Computed values

[r2SCAN+rVV10] substitutional C at one Se site next to a vacant Se site in the same Se plane of freestanding single-layer 2H-MoSe2 (remark: not checked against measurements): association energy for neutral pair from neutral constituents (> 0 is attractive) = -0.02 eV
[r2SCAN+rVV10] vacancy of Pt beside an adatom of H in free-standing monolayer 1T-PtSe2 (remark: depends on the cell's size; the same atoms are lower as another defect; not checked against measurements): association energy for neutral pair from neutral constituents (> 0 is attractive) = 1.21 eV